[r2SCAN] intermetallic YRuRhSn in F-43m, cubic: ΔEf = -0.6 eV/atom